First-principles data

cubic indium monophosphide in F$\bar{4}$3m, No. 216, Sr$_{\mathrm{In}}$ defect, charge -1 by HSE06 -> Sr-P bond length (4 nearest P atoms) 2.82 Å, Sr–P stretching force constant for the 4 nearest P neighbors 5.3 eV/Å²